{"compound": "NaAgC2", "space_group": "#123", "method": "MS-PBEl", "mean atomic volume [Å³/atom]": 19.4}
{"compound": "SrAuZn3(100) slab", "space_group": "#107", "system": "6.4 Å thick", "method": "r2SCAN+SOC", "WF [eV]": 3.32}
{"compound": "La2Rh2In3(100) slab", "space_group": "#12", "system": "9.4 Å thick", "method": "N12", "average DOS within approximately ±0.2 eV of the Fermi level [states/eV per atom]": 0.802}
{"compound": "tetragonal perovskite potassium metaniobate", "method": "HSE06", "calculated widest DOS gap near the Fermi level E_F [eV]": 2.955, "calculated energy gap between occupied and unoccupied states [eV]": 2.955}
{"compound": "BaAg2GaGe", "space_group": "P4/nmm", "system": "(100) surface, 9.1 Å film", "method": "r2SCAN-L", "WF [eV]": 3.48}
{"compound": "Cd2Hg2Mg5ZnSe10", "space_group": "Pm", "method": "PBEsol", "electron band mass [m_e]": 0.08}
{"compound": "Sn4SbP2", "space_group": "#166", "method": "r2SCAN", "formation energy [eV atom⁻¹]": 0.04}
{"compound": "CaB2GeO6", "space_group": "R-3", "method": "GW (G₀W₀@r2SCAN)", "calculated widest DOS gap near the Fermi level E_F [eV]": 7.763, "calculated energy gap between occupied and unoccupied states [eV]": 7.763}
{"compound": "La2Mn2Rh3B4", "space_group": "#69", "method": "BEEF-vdW", "remark": "doubtful: it includes the strain energy of another functional's geometry", "formation energy referenced to the Fmmm phases of La2Mn5B4 and La2Rh5B4 [meV/atom]": -27.01}
{"compound": "wolframite indium orthoniobate", "system": "Ag_In, Ag doping level: 25%", "method": "HSE06", "lattice parameter along the a axis [angstrom]": 4.828, "b [angstrom]": 5.792, "unit-cell parameter c [angstrom]": 5.145, "relative change in mean atomic volume [%]": -0.201}
{"compound": "Cd5Zn2S6Se", "space_group": "#160", "system": "Va_Zn^× (next to 1 S and 3 Se), pure-element reservoirs, 42-atom supercell", "method": "r2SCAN+rVV10", "remark": "doubtful: it includes the strain energy of another functional's geometry", "formation energy [eV]": 4.16}
{"compound": "KFeCl4", "space_group": "P21/c", "system": "(001) surface, 14.6 Å film", "method": "r2SCAN+rVV10", "EA [eV]": 5.63}
{"compound": "ordered In0.25Ga0.25Al0.5N", "space_group": "#82", "system": "In_Ga^×, 32-atom supercell", "method": "HSE06@PBE", "calculated widest DOS gap near the Fermi level E_F [eV]": 3.200, "calculated energy gap between occupied and unoccupied states [eV]": 3.200}
{"compound": "SrAg4Ge2", "space_group": "P2/m", "system": "neutral Ag interstitial, 28-atom cell, from the pure elements", "method": "SevenNet-l3i5 (machine-learned potential)", "formation energy [eV]": 1.45}
{"compound": "SrLa3Al8", "space_group": "P3m1", "method": "SCAN+rVV10", "average DOS within approximately ±0.4 eV of the Fermi level [states/eV per atom]": 0.575}
{"compound": "hafnium digermanide", "space_group": "#153", "method": "HSE06", "average DOS within approximately ±0.4 eV of the Fermi level [states/eV per atom]": 0.293}